According to HSE06, a P vacancy defect paired with Mg replacing In in zincblende indium phosphide (F-43m, no. 216) (charge +1, spin 1/2, about C3v symmetry, nucleus: P with 4 In at 2.52 to 2.59 Å, 2.52 Å from the atom with the most spin, mean of 6 alike) (remark: this charge is never the stable one; the isotropic part lacks core polarization) has a ³¹P HFC Axx (principal value of smallest magnitude) of 6.43 MHz, a ³¹P A-tensor principal component of second-largest magnitude of 7.65 MHz and a strongest principal phosphorus-31 hyperfine coupling of 22.6 MHz.